Y2CuAl3 (P6_3/mmc), (10-10) slab; r2SCAN meta-GGA; work function 3.17 eV
FeRh (P4/nmm), (001) surface; r2SCAN meta-GGA; work function 4.27 eV
ZrFe4Si2 (Pnnm), (130) slab; r2SCAN meta-GGA; work function 4.37 eV
In5Te6 (C2/m), (110) slab; r2SCAN+rVV10; work function 4.58 eV
SnTe3 (C2/m), (101) slab; r2SCAN+rVV10; work function 5.00 eV
ZrGa2 (P63/mmc), (10-12) surface; r2SCAN meta-GGA; work function 3.71 eV
Nb4C3Bi2 (P-3m1), (0001) surface; r2SCAN meta-GGA; work function 3.81 eV
Ti4Pt2CN2 (P-3m1), (0001) surface; r2SCAN meta-GGA; work function 4.34 eV